LDA gives MnN2Se2 [P-3m1] an electronic density of states near the Fermi level (within about 0.2 eV) of 0.268 states/eV per atom, a spin polarization ratio near the Fermi energy of -48.86 % and a maximum local spin moment of 2.808 μ_B.
GGA-PBEsol gives MgInSnP [P4mm] a V/N of 24.8 Å³/atom.
PET-OMat-S+D3(BJ) (machine-learned potential) gives Lu2In2SeS5 [Cm] a V/N of 24.7 Å³/atom.
GGA-PBEsol predicts that Cd8SSe7 [#156] has a computed smallest direct gap of 0.540 eV.
r2SCAN+D3(BJ) predicts that C16H6N4O4 [#4] has a distance from O to its farthest first-shell neighbor of 1.227 angstrom.
HSE predicts that Pb2CrWO6 [#225] (+1.6% uniaxial strain along [110], other dimensions held) has a computed band-gap energy of 0.00 eV.
rVV10 gives Ti3Se2Te4 [#187] a V/N of 27.2 Å³/atom.
HSE gives Ba3Sr3Ir3Al2Ga [#8] (-0.8% uniaxial strain along [010]) a computed band-gap energy of 0.00 eV.
r²SCAN predicts that Ta4InGa [#12] (+2% biaxial strain in the (001) plane) has an a-axis lattice constant of 9.857 angstrom, a cell length b of 3.484 angstrom, a c-axis length of 6.854 angstrom, a D_calc of 13.74 g/cc, a mean nearest-neighbor separation of 2.829 angstrom and a shortest In–X distance (X in the first shell) of 2.934 angstrom.
GGA-PBEsol predicts that Ti2NbAl5 [I4/mmm] has an electronic density of states near the Fermi level (within about 0.2 eV) of 0.626 states/eV per atom, a Hill-averaged shear modulus GH of 80.67 GPa, a polycrystalline Young's modulus (Hill) of 199.4 GPa, an elastic tensor component C11 of 194.2 GPa, an elastic tensor component C12 of 100.3 GPa and an elastic tensor component C13 of 85.01 GPa.
rev-vdW-DF2 predicts that Al2TeSe [#164] has a V/N of 28.3 Å³/atom.
GAM gives Cu2MgSnS2Se2 [#5] a reciprocal of the direction-averaged inverse hole effective mass of 0.319 m_e.
WC gives Co2InGe [#225] a V/N of 13.4 Å³/atom.
r²SCAN predicts that AlB2-type manganese diboride [#191] (remark: not the ground state; doubtful) has a polycrystalline longitudinal sound velocity of 7.518 km s⁻¹.
WC gives Ca2Ir2Al [Immm] (+1.5% uniaxial strain along [001]) an electronic density of states near the Fermi level (within about 0.2 eV) of 0.479 states/eV per atom.
PET-OMat-S (machine-learned potential) predicts that Ti2V2SiGe [#107] has a V/N of 14.9 Å³/atom.
SCAN predicts that Zr6RuIn2 [#189] (remark: doubtful: it includes the strain energy of another functional's geometry) has a formation energy per atom of -0.43 eV/atom.
vdW-DF-cx gives MgLi2SiTe4 [I-42m] (remark: doubtful) a reciprocal of the direction-averaged inverse hole effective mass of 0.987 m_e.
r²SCAN gives H6VO3F3 [#160] (at 3 GPa) a net magnetic moment μ of 0.15 μB/atom.
r²SCAN gives SrLaVO4 [#65] an electronic density of states near the Fermi level (within about 0.4 eV) of 0.192 states/eV per atom, a spin polarization ratio near the Fermi energy of 98.48 % and a maximum local spin moment of 1.542 μ_B.
SevenNet-l3i5 (machine-learned potential) gives Fe3Au8 [#12] (remark: doubtful: it relaxed to a cell whose proportions differ from the given one's by over 8%) a Hill-averaged shear modulus GH of 24.25 GPa, a polycrystalline Young's modulus (Hill) of 68.70 GPa, a Poisson's ratio (Voigt–Reuss–Hill average) of 0.416, a polycrystalline longitudinal sound velocity of 3.255 km s⁻¹, an isotropic aggregate VS of 1.232 km s⁻¹ and a θD from the mean sound velocity of 163.6 K.
rev-vdW-DF2 gives Nb3TeI7 [P3m1] (+1.6% uniaxial strain along [11-20]) a computed band-gap energy of 0.43 eV.
mTASK gives Ca3NiVO6 [#167] a net magnetic moment μ of 0.27 μB/atom.
GGA-PBEsol predicts that Hg4Se2STe [#121] has a V/N of 29.4 Å³/atom.
HSE gives HfSiO4 (hafnium orthosilicate) [#216] a D_calc of 3.264 g/cc, a mean nearest-neighbor separation of 1.670 angstrom, an a-axis lattice constant of 8.196 angstrom and an average of the 4 shortest interatomic distances from the Hf site of 1.931 angstrom. Experimentally, HfSiO4 (hafnon (zircon type), I41/amd) has a density of 6.97 g/cm³.
GGA-PBEsol gives TiCu3 [Pm-3m] an electronic density of states near the Fermi level (within about 0.2 eV) of 1.456 states/eV per atom, a Fermi velocity averaged over the Fermi surface of 2.242 10⁵ m/s, a spin polarization ratio near the Fermi energy of 25.82 %, a Hill-averaged shear modulus GH of 36.72 GPa, a polycrystalline Young's modulus (Hill) of 101.6 GPa and an elastic tensor component C12 of 136.3 GPa.
r²SCAN predicts that In3Ga3PSb5 [#25] (-3.6% biaxial strain in the (001) plane, other dimensions held) (remark: doubtful) has a strain energy per atom of 27.50 meV/atom.
MACE-MPA-0 (machine-learned potential) predicts that HfPt8 [#139] has a V/N of 16.0 Å³/atom.
r²SCAN gives Sn9Ge3Si8 [C2] (+1% uniaxial strain along [001]) an a-axis lattice constant of 5.964 angstrom, a cell length b of 29.87 angstrom, a c-axis length of 6.041 angstrom, a D_calc of 4.663 g/cc, a mean nearest-neighbor separation of 2.552 angstrom and a shortest Si–X distance (X in the first shell) of 2.451 angstrom.
GGA-PBEsol gives Ni2Cu4Al [#160] (-0.8% biaxial strain in the (0001) plane) an electronic density of states near the Fermi level (within about 0.2 eV) of 0.636 states/eV per atom, a maximum local spin moment of 0.270 μ_B, a strain energy per atom of 1.567 meV/atom and a mean in-plane stress σ∥ (positive = tensile) of -2.749 GPa.
PET-OMat-S (machine-learned potential) gives VMoP2 [P63/mmc] (remark: without LO-TO splitting) a top zone-centre optical mode of 432 1/cm.
vdW-DF-cx predicts that C3H3IO2 [#64] (at 0.5 GPa) has a computed band-gap energy of 2.54 eV.